Calculated properties

compound; case; theory; remark; result
GaSb-I; point defect Cu_Ga, net spin 1 μB at charge -1 and 0 μB at charge -2; HSE06; "depends on the cell's size; such energies were too low in their lab check"; "Eem^vert (e⁻ capture, initial q = -1) 0.49 eV; vertical absorption energy for exciting an electron from the defect at charge -2 to the conduction band 0.56 eV; vertical photoluminescence energy for hole capture at charge -2 0.20 eV; vertical photoionization energy for hole emission from charge state -1 0.27 eV"
substitutional Mo at a top-layer Co site of the Co/Si-terminated CoSi₂(110) surface; -; BEEF-vdW on rescaled rev-vdW-DF2 geometries; "the same calculation in rev-vdW-DF2 missed its lab check on pure metals; reference state: metastable, as the impurity lies lower away from the site"; energy of the impurity at this site relative to the same kind of site 3.8 Å deep (negative means more stable here) -0.72 eV